{"compound": "TiNb2O5", "space_group": "P1", "method": "r2SCAN+U", "formation energy from the elements [eV/atom]": -2.8}
{"compound": "monoclinic TiMg3O5", "space_group": "C2/m, monoclinic", "method": "r²SCAN", "formation energy from the elements [eV/atom]": -3.1}
{"compound": "CuAu-ordered GaSb0.5As0.5", "space_group": "P-4m2, tetragonal", "method": "r2SCAN+rVV10", "formation energy from the elements [eV/atom]": -0.3}
{"compound": "trigonal CrIn2Te6", "space_group": "P-3m1, trigonal", "method": "r2SCAN+rVV10", "formation energy from the elements [eV/atom]": -0.2}
{"compound": "Be19B2C9", "space_group": "R3m", "method": "r2SCANh", "formation energy from the elements [eV/atom]": -0.3}
{"compound": "bixbyite-type Cr2O3", "method": "r2SCAN+U", "formation energy from the elements [eV/atom]": -2.3, "experiment": "Cr2O3 (trigonal, R-3c): formation enthalpy = -1141 kJ/mol"}
{"compound": "In5Ge3", "space_group": "P21/m", "method": "r²SCAN", "formation energy from the elements [eV/atom]": 0.0}
{"compound": "orthorhombic GaYBaTe4", "space_group": "Pnma, orthorhombic", "method": "r²SCAN", "formation energy from the elements [eV/atom]": -1.3}
{"compound": "Rb3Na2SiP3", "space_group": "Ibam", "method": "LAK", "formation energy from the elements [eV/atom]": -0.5}
{"compound": "trigonal AgSb3Te2", "space_group": "P-3m1, trigonal", "method": "r2SCAN+rVV10", "formation energy from the elements [eV/atom]": 0.0}
{"compound": "tetragonal AuPdZrYBa", "space_group": "I4/mmm, tetragonal", "method": "r²SCAN", "formation energy from the elements [eV/atom]": -0.6}
{"compound": "tetragonal MnFeO5P", "space_group": "P4122, tetragonal", "method": "r2SCAN+U", "formation energy from the elements [eV/atom]": -2.2}